formula  space group  functional  calculated largest spacing between adjacent energy levels near the Fermi level [eV]  calculated occupied-unoccupied gap [eV]  lab value
alpha-PbO2-type GeO₂  -  r2SCAN+D3(BJ)  2.912  2.912  GeO2 (rutile, P42/mnm): band gap 4.68 eV
rhombohedral CdSbO₃  R3, #146  HSE06  2.229  2.229  -